DFT results

compound  system  functional  remark  ν_O-H (harmonic) [cm^-1]  O-H bond length [Å]  Bader net charge on hydrogen [e]
amorphous indium hafnium oxide (In:Hf = 5:1 in atomic ratio) with interstitial hydrogen  charge +1, as a hydroxyl whose O is bonded to In at 2.19 Å, In at 2.21 Å, In at 2.40 Å, In at 2.64 Å, with the next O 1.61 Å from H  r2SCAN  a learned potential made the glass; this method's wavenumbers just missed their lab check  2969  1.003  0.61
interstitial H in amorphous In-Sn-Zn oxide (In:Sn:Zn = 1:1:1)  charge -1, as a hydroxyl whose O is bonded to Zn at 1.99 Å, In at 2.25 Å, In at 2.38 Å, with the next O 1.91 Å from H  r2SCAN  a learned potential made the glass; this method's wavenumbers just missed their lab check  3397  0.982  0.60
interstitial H in amorphous SnO2  charge -1, as a hydroxyl whose O is bonded to Sn at 2.07 Å, Sn at 2.08 Å, with the next O 1.7 Å from H  r2SCAN  a learned potential made the glass; this method's wavenumbers just missed their lab check  3103  0.996  0.64
interstitial hydrogen in amorphous indium tin zinc oxide (In:Sn:Zn = 3:1:2)  charge +1, as a hydroxyl whose O is bonded to Sn at 2.05 Å, Zn at 2.11 Å, Zn at 2.12 Å, with the next O 1.63 Å from H  r2SCAN  a learned potential made the glass; this method's wavenumbers just missed their lab check  2911  1.006  0.62